Computed values

Q: What does r2SCAN on r2SCAN+rVV10 geometries give for a C atom (in a molecule with no bond to the surface; bonded to 2 H, O and C; C-O 1.44 Å, C-C 1.51 Å) of intact adsorbed (3-aminopropyl)triethoxysilane on amorphous SiO2 with a surface OH density of 4.1 nm⁻² (coverage 0.69 per nm²) (remark: one small patch, and a learned potential made the glass; the surface is metastable, as it has a lower form)?
A: The Bader charge of C (ground state) is 0.46 e, the Bader charge of C (with the core hole, counting its charge) is -0.57 e and the adsorbate's gain of Bader electrons with the core hole (which overstates the charge transfer) is 0.04.

Task: estimate the r2SCAN on r2SCAN+rVV10 geometries result for a C atom (bonded to O and 2 C, and to O of the surface) of intact adsorbed hexafluoroacetylacetone (enol) on bare non-crystalline InGaZnO4 (coverage 0.86 per nm²) (remark: one small patch, and a learned potential made the glass; at best metastable, as a reacted form is lower; a bond of the surface opens).
Answer: Bader charge of C (ground state) 1.08 e, Bader charge of C (with the core hole, counting its charge) -0.02 e and adsorbate's gain of Bader electrons with the core hole (which overstates the charge transfer) 0.72

Task: estimate the r2SCAN result for C migration by the interstitial mechanism in TiAl (space group P4/mmm) (at the highest saddle for diffusion in three dimensions, C next to 3 Al and 3 Ti) (remark: run without spin, though r2SCAN would give the crystal moments).
Answer: Bader charge of C -2.49 e and Bader volume of C 15.4 Å³

Task: estimate the r2SCAN result for a carbon–hydrogen defect pair (C_i–H_i) in 4H-SiC (4H polytype, charge +1, on the C site with 4 Si at 1.88 to 1.90 Å).
Answer: Bader charge of C (mean over 2 atoms 2.7 Å from the defect's centre) -2.70 e, Bader charge of C (one atom 3.2 Å from the defect's centre) -2.72 e, Bader charge of C (mean over 3 atoms 3.3 Å from the defect's centre) -2.73 e, Bader charge of Si (one atom 3.3 Å from the defect's centre) 2.77 e and Bader charge of C (one atom 4.1 Å from the defect's centre) -2.73 e

Q: What does r2SCAN on r2SCAN+rVV10 geometries give for a C atom (in COS; bonded to O and S, and to Si of the surface) of reacted COS (inserted into a surface Si-Si bond) on hydrogen-passivated Si(100)-2×1 surface with a single H on every dimer atom (coverage 0.85 per nm²) (remark: other products may be lower; less sure, as electrons probably drifted into a level that the hole pulls down)?
A: The Bader charge of C (with the core hole, counting its charge) is -0.25 e and the adsorbate's gain of Bader electrons with the core hole (which overstates the charge transfer) is 0.53.

Q: What does r2SCAN on r2SCAN+rVV10 geometries give for a C atom (bonded to H, O and 2 C) of intact adsorbed iPrOH on bare TiN(100) (coverage 0.86 per nm²)?
A: The Bader charge of C (ground state) is 0.47 e.

Task: estimate the r2SCAN on r2SCAN+rVV10 geometries result for a C atom (in C2H5; bonded to 2 H and C, and to 3 Ru of the surface; one of 2 alike) of the adsorbed product of the step ZnEt* → Zn* + Et* (earlier: ZnEt2 dissociates at its bond to Et) on adsorbate-free Ru(0001) (coverage 0.99 per nm²) (remark: the product may have lower forms).
Answer: Bader charge of C (ground state) -0.30 e, Bader charge of C (with the core hole, counting its charge) -1.05 e and adsorbate's gain of Bader electrons with the core hole (which overstates the charge transfer) 0.77

Q: What does r2SCAN on r2SCAN+rVV10 geometries give for a C atom (bonded to 3 H and C) of intact adsorbed BuOH on adsorbate-free Cu(111) (coverage 1.14 per nm²)?
A: The Bader charge of C (ground state) is 0.05 e.